AuYSrSe2S (space group Pm, no. 6)
functional: HSE06
remark: doubtful: the cell and its end members may not have kept one structure
SrYAuSe3–SrYAuS3 mixing energy (P21/m endmembers as reference): 17.75 meV/atom